DFT results

SiH3 adsorption on the Ru/Si-terminated CsCl-type RuSi(110) surface bearing 13.4 O per nm², slab cell with a surface area of 0.97 nm² / rev-vdW-DF2 (remark: the surface itself rearranges; the layer rearranges into a lower form than its reference; the layer has a lower arrangement that the search missed; may include a further rebuilding of the surface) / shortest adsorbate-surface Si-Si bond length: 2.35 Å / Si–H bond length in the adsorbate: 1.49 Å